Calculated properties

Task: estimate the HISS result for a neutral Rh vacancy in CaYRh2 [P4/mmm] (32-atom cell).
Answer: electronic DOS in a window of about ±0.4 eV centered on the Fermi energy 0.280 states/eV per atom

Q: What does r²SCAN give for a neutral W-on-Ru antisite in WRuGe2 [Fm-3m] (32-atom cell)?
A: The electronic DOS in a window of about ±0.4 eV centered on the Fermi energy is 0.789 states/eV per atom.

Q: What does LDA give for a neutral Co-on-Ge antisite in Co2GeO4 [Fd-3m] (28-atom cell)?
A: The electronic DOS in a window of about ±0.4 eV centered on the Fermi energy is 0.911 states/eV per atom, the electron spin polarization in an energy window around EF is -53.88 %, the cell spin magnetic moment is 26.95 Bohr magnetons and the maximum local spin moment is 2.542 Bohr magnetons.

Q: What does GGA-PBEsol give for tetragonal CrSnO4 [I-4m2]?
A: The electronic DOS in a window of about ±0.4 eV centered on the Fermi energy is 0.312 states/eV per atom, the electron spin polarization in an energy window around EF is 98.27 % and the maximum local spin moment is 1.803 Bohr magnetons.

Q: What does r2SCAN+rVV10 give for tetragonal Mg3HfAu4 [P4/mmm]?
A: The electronic DOS in a window of about ±0.4 eV centered on the Fermi energy is 0.431 states/eV per atom.

Task: estimate the SOGGA result for triclinic Y3PbGeSi2 [P-1].
Answer: electronic DOS in a window of about ±0.4 eV centered on the Fermi energy 0.461 states/eV per atom

Task: estimate the OFR2 result for ruthenium at the nickel position (site 1 of 3) in monoclinic Pt5Ni3Si8 [Pm] (site fraction 1/6).
Answer: electronic DOS in a window of about ±0.4 eV centered on the Fermi energy 0.247 states/eV per atom

Q: What does GGA-PBEsol give for niobium at the copper position in orthorhombic SrCuO2 (site fraction 1/8)?
A: The electronic DOS in a window of about ±0.4 eV centered on the Fermi energy is 0.243 states/eV per atom.

Q: What does vdW-DF3-opt2 give for orthorhombic Ti4SiCN [Cmc2_1]?
A: The electronic DOS in a window of about ±0.4 eV centered on the Fermi energy is 0.479 states/eV per atom.

Task: estimate the HISS result for Sn substituting for Pd in TiPd2 [I4/mmm] (1 in 18).
Answer: electronic DOS in a window of about ±0.4 eV centered on the Fermi energy 0.317 states/eV per atom

Q: What does r²SCAN give for mercury at the aluminum position in hexagonal Nb4AlC2P [P-6m2] (site fraction 1/4)?
A: The electronic DOS in a window of about ±0.4 eV centered on the Fermi energy is 0.377 states/eV per atom.

Task: estimate the mBEEF result for indium at the nickel position in epsilon-FeSi-type nickel monosilicide (site fraction 1/16).
Answer: electronic DOS in a window of about ±0.4 eV centered on the Fermi energy 0.334 states/eV per atom

Q: What does r2SCAN+D3(BJ) give for orthorhombic ZrIBr2 [Ama2] (remark: doubtful: the cell's symmetry or starting geometry may have kept it from a lower structure)?
A: The electronic DOS in a window of about ±0.4 eV centered on the Fermi energy is 0.524 states/eV per atom.

Task: estimate the r²SCAN result for gold at the palladium position in tetragonal PtPd2In [P4/mmm] (doped with 25% gold).
Answer: electronic DOS in a window of about ±0.4 eV centered on the Fermi energy 0.525 states/eV per atom

Q: What does r2SCAN+D3(BJ) give for monoclinic NbMo2SSe5 [Cm]?
A: The electronic DOS in a window of about ±0.4 eV centered on the Fermi energy is 0.340 states/eV per atom.

Q: What does r²SCAN give for carbon at the nitrogen position in hexagonal Zr3AlN2 [P6_3/mmc] (site fraction 1/12)?
A: The electronic DOS in a window of about ±0.4 eV centered on the Fermi energy is 0.422 states/eV per atom.

Task: estimate the HSE result for a neutral Y-on-Pt antisite (next to 8 Pt and 4 Y) in YCrPt6 [P4/mmm] (32-atom cell) (remark: doubtful: the cells may be in different spin or electronic states, so their differences needn't come from the stated change).
Answer: electronic DOS in a window of about ±0.4 eV centered on the Fermi energy 0.481 states/eV per atom, electron spin polarization in an energy window around EF 18.47 % and cell spin magnetic moment 12.31 Bohr magnetons

Q: What does MS0 give for a neutral O interstitial in Nb10Mo [C2/m] (33-atom cell)?
A: The electronic DOS in a window of about ±0.4 eV centered on the Fermi energy is 1.075 states/eV per atom.

Task: estimate the rVV10 result for orthorhombic W2MoVS8 [Imm2] (remark: doubtful).
Answer: electronic DOS in a window of about ±0.4 eV centered on the Fermi energy 0.297 states/eV per atom

Task: estimate the r²SCAN result for orthorhombic Cr2TiHf2N5 [Imm2].
Answer: electronic DOS in a window of about ±0.4 eV centered on the Fermi energy 0.355 states/eV per atom, electron spin polarization in an energy window around EF 0.37 % and maximum local spin moment 2.803 Bohr magnetons

Task: estimate the r²SCAN result for manganese at the palladium position in orthorhombic TaPd2 [Immm] (site fraction 1/18).
Answer: electronic DOS in a window of about ±0.4 eV centered on the Fermi energy 0.580 states/eV per atom, electron spin polarization in an energy window around EF -5.15 %, cell spin magnetic moment 3.88 Bohr magnetons and maximum local spin moment 3.917 Bohr magnetons

Task: estimate the r2SCAN+SOC result for tin at the indium position (site 1 of 3) in orthorhombic Ti6TaIn5 [Cmmm] (doped with 20% tin).
Answer: electronic DOS in a window of about ±0.4 eV centered on the Fermi energy 0.863 states/eV per atom

Q: What does GGA-PBEsol give for a neutral uranium vacancy in tetragonal uranium oxide selenide [P4/nmm] (calculated in a cell of 24 atoms) (remark: doubtful)?
A: The electronic DOS in a window of about ±0.4 eV centered on the Fermi energy is 1.473 states/eV per atom and the electron spin polarization in an energy window around EF is 87.91 %.

Q: What does GGA-PBEsol give for As substituting for Si (site 5 of 5) in Ge5Si5C2 [P1] (1 in 10)?
A: The electronic DOS in a window of about ±0.4 eV centered on the Fermi energy is 0.203 states/eV per atom.

Q: What does r²SCAN give for zinc at the gold position (next to 6 Al and 3 Sc) in hexagonal ScAuAl [P-62c] (site fraction 1/12)?
A: The electronic DOS in a window of about ±0.4 eV centered on the Fermi energy is 0.380 states/eV per atom.

Q: What does HISS give for tetragonal Sc2GaSn3 [I4_1/amd]?
A: The electronic DOS in a window of about ±0.4 eV centered on the Fermi energy is 0.365 states/eV per atom.

Task: estimate the LDA result for tellurium at the cadmium position in rocksalt cadmium(II) selenide (site fraction 1/16).
Answer: electronic DOS in a window of about ±0.4 eV centered on the Fermi energy 0.147 states/eV per atom

Task: estimate the MS0 result for YCu2Ga2 [Fmmm].
Answer: electronic DOS in a window of about ±0.4 eV centered on the Fermi energy 0.433 states/eV per atom

Q: What does r²SCAN give for LaYSn2 [Pm]?
A: The electronic DOS in a window of about ±0.4 eV centered on the Fermi energy is 0.625 states/eV per atom, the arithmetic mean of the Voigt and Reuss shear moduli is 33.23 GPa, the Hill Young's modulus EH is 84.91 GPa, the E_mix (ref. LaSn and YSn, both Cmcm) is 26.20 meV per atom, the ν (Hill average) is 0.278 and the aggregate compressional wave velocity VP is 4.096 km s⁻¹.

Task: estimate the r²SCAN result for neutral antisite indium on the yttrium sublattice (next to 2 In, 3 Te and 10 Y) in hexagonal Y10In3Te3 [P-62m] (calculated in a cell of 32 atoms).
Answer: electronic DOS in a window of about ±0.4 eV centered on the Fermi energy 0.685 states/eV per atom

Task: estimate the HISS result for Ta substituting for Nb in K3ZrNb2O9 [P-3m1] (1 in 6).
Answer: electronic DOS in a window of about ±0.4 eV centered on the Fermi energy 0.326 states/eV per atom

Q: What does HSE06+D3(BJ) give for neutral antisite tellurium on the sulfur sublattice (site 3 of 3) in orthorhombic Mo3ReS6Te2 [Pmm2] (calculated in a cell of 24 atoms)?
A: The electronic DOS in a window of about ±0.4 eV centered on the Fermi energy is 0.171 states/eV per atom.